* short-circuited TiN(111)/Pca2_1-Hf<sub>0.5</sub>Zr<sub>0.5</sub>O<sub>2</sub>(001)/TiN(111) heterostructure with each electrode terminated by its Ti plane, 8 cation planes thick, ordered alloy, rock-salt TiN strained to fit the film, abrupt single-domain model, polarization counted from cubic fluorite, with Ti in place of all the outermost cations at its top interface, polarized away from the top interface, at the interface that the polarization points toward: r2SCAN+rVV10 (remark: not checked against measurements; the film became distorted at an interface; the film reconstructed here) surface density of contacts between the film's Zr and the electrode's Ti 13.9 per nm², d<sub>min</sub>(Zr_film–Ti_electrode) 2.89 Å, mean contact distance d(Zr_film–Ti_electrode) 3.37 Å